Simulation summary

crystal  case  functional  remark  transition-state energy relative to the isolated neutral site and gas-phase NH3 [eV]
an O vacancy near the interface of SiO2 on Si(001) (model 3)  0.9 Å into the Si from interface 1, total charge 0, reaction: among the atoms of Si-Si + NH3, a step that breaks N-H and forms Si-H  HSE06  one path at one site in one model; a more direct path may be much lower; not checked against measurements  0.35